First-principles data

gas-phase proton-transfer reaction WBr₂F₃ + HF → WBrF₄ + HBr
functional: r²SCAN-D4//ωB97X-D3(BJ)
remark: the same calculation in ωB97M-V missed its lab check on transition metals' reaction enthalpies; strong spin-orbit coupling is left out
reaction enthalpy at 298 K: -8.9 kJ/mol

gas-phase proton-transfer reaction Hf(OH)₃I + H₂O → Hf(OH)₄ + HI
functional: CCSD(T)//ωB97X-D3(BJ)
remark: the same calculation in ωB97M-V missed its lab check on transition metals' reaction enthalpies
reaction enthalpy at 298 K: 27.9 kJ/mol